bare GaN(10-10), ordered monolayer of the phosphonic acid C2H7O3P (R-PO(OH)2 → RPO3H* + H*, R = ethyl, H* on a surface anion), 3.04 molecules per nm², 1 per cell
functional: optB88-vdW on rev-vdW-DF2 geometries
remark: this kind of calculation missed its lab check; such changes were mostly too negative; protons moved, so the layer isn't quite the equation's product
WF shift vs. uncoated substrate (flat-band vacuum-level step): 0.35 eV

N out-diffusion at the Si/Ti-terminated Ti5Si3(0001) surface, 2.1 × 10¹⁴ N atoms/cm², migration from the most favorable site 2.15–4.3 Å deep to the most favorable one no deeper than 2.15 Å
functional: BEEF-vdW + harmonic transition-state theory on rescaled rev-vdW-DF2 geometries and vibrations
remark: not checked against measurements
lg(k/s⁻¹) at 200 °C: -21.4
lg(k/s⁻¹) at 300 °C: -15.4
lg(k/s⁻¹) at 400 °C: -11.1

amorphous-phase La2O3, reaction La-O + HBr → La-Br + H-O of one molecule with one La-O bond, for one 2.46 Å La–O linkage taken as typical, its attacked La having 7 bonds to O and its outgoing O bridging 4 La at 104°, 106° and 135° to the linkage
functional: r2SCAN+rVV10
remark: this method missed its lab check on reaction energies; a learned potential made the glass; other bonds change too; the search is unsure in glasses with a metal; the molecule falls apart with no barrier; the attacked bond doesn't fully break; includes a lasting rearrangement of the glass
reaction energy ΔE referenced to the isolated molecule and the bare glass, negative if favorable: -1.23 eV

amorphous Ga-Zn oxide (Ga:Zn = 1:5), Zn atom (bonded to 3 O; to 4 O without the defect; 2.25 Å from the defect) at an O vacancy holding two H (charge +2; as one H on metal and a hydroxyl; the missing O was bonded to 4 Zn; nearest metals Zn at 1.9 Å, Zn at 1.9 Å, Zn at 2.3 Å, Zn at 2.9 Å and Zn at 3.1 Å)
functional: r2SCAN meta-GGA
remark: such values missed their lab check; a learned potential made the glass
C_Q(⁶⁷Zn): 51.6 MHz
asymmetry parameter of the nuclear quadrupole interaction: 0.26

cobalt silicide (CoSi2) (Fm-3m, No. 225), (111) cleavage through a layer of substitutional Mo on Co sites, fluorite (C1) structure, 2.05 Mo atoms/nm², i.e. 1 per 4 primitive cells of the cleavage plane, no net charge in the cell, fracture between atomic planes separated by 1.53 Å, both surfaces terminated by Si
functional: r2SCAN+rVV10 on r2SCAN geometries
remark: not checked against measurements
change in relaxed cleavage energy per molybdenum atom (energy of segregation from the crystal to the cleaved surface, negative means embrittlement): -0.92 eV
relative change in relaxed W_sep vs. the pure crystal: -7.9 %
relaxed work of separation W_sep (both surfaces combined): 3.54 J m-2

wurtzite AlN, carbon–carbon complex (C_N–C_N), charge +3, spin 1/2, about Cs symmetry, nucleus: C with 1 C at 1.34 Å and 2 Al at 2.05 to 2.24 Å, part of the defect and with the most spin
functional: r2SCAN on HSE06 geometries
remark: in a test radical the isotropic part was over 25% off the all-electron value
¹³C Fermi contact term a: 39.9 MHz
anisotropic ¹³C HFC A_aniso (A∥ = A_iso + 2A_aniso): 31.3 MHz

Cr monomer at an A step (square microfacet) on Ni(111)
functional: transition-state theory on r2SCAN+rVV10 with RPBE's prefactor
remark: this method missed its lab check on barriers
Γ_edge per path for hops along the step foot at 25 °C: 2.9e+08 s⁻¹
Γ_edge per path for hops along the step foot at 100 °C: 1.9e+09 s⁻¹
Γ_edge per path for hops along the step foot at 250 °C: 1.6e+10 s⁻¹
Γ_edge per path for hops along the step foot at 400 °C: 5.2e+10 s⁻¹

bare Ag(111), ordered monolayer of the carboxylic acid C7H5F9O2 (R-COOH → RCOO* + ½ H2, R = 1H,1H,2H,2H-perfluorohexyl), 2.32 molecules per nm², 1 per cell
functional: rev-vdW-DF2
remark: this kind of calculation missed its lab check
d_SAM (top uncoated-surface atom to top adsorbate atom, excl. H): 6.8 Å

a-In-Zn-O (cation ratio In:Zn = 1:2), O atom (bonded to 3 In and 1 Zn; 2.70 Å from the defect) at interstitial H (charge -1; as H on metal; nearest metals Zn at 1.8 Å, In at 2.0 Å, In at 2.1 Å, Zn at 2.9 Å and Zn at 2.9 Å)
functional: HSE06 on r2SCAN geometries
remark: such values missed their lab check; a learned potential made the glass; usually not the lowest form at this charge; includes a lasting rearrangement of the glass
¹⁷O NMR quadrupolar coupling parameter C_Q: 3.11 MHz

clean iridium (111) surface, ordered monolayer of the thiol C11H25NS (R-SH → RS* + ½ H2, R = 11-aminoundecyl), Γ = 4.49 molecules nm⁻², 2/cell
functional: BEEF-vdW on rev-vdW-DF2 geometries
remark: not checked against measurements
substrate work function before coating: 5.72 eV

bixbyite Y2O3, antimony atom occupying an yttrium lattice site (Sb_Y), charge +1, spin 1/2, on the Y site with 6 O at a mean 2.28 Å, about C3 symmetry, nucleus: O with 1 Sb at 2.22 Å and 3 Y at 2.29 to 2.35 Å, 2.22 Å from the atom with the most spin, mean of 3 alike
functional: HSE06 hybrid DFT
remark: this charge is never the stable one
p-orbital spin population in the atom's PAW sphere: 0.089 electrons

W (Pm-3n, No. 223), Zn solute
functional: optB86b-vdW on r2SCAN geometries
remark: the same calculation in r2SCAN missed its lab check on differences between solutes
equilibrium vacancy-mechanism diffusion activation energy Q, measured from its lowest-energy site: 6.23 eV